1. CuGeF6 in P-1, no. 2: sX-LDA largest single-site spin moment (m_max) 0.915 μ_B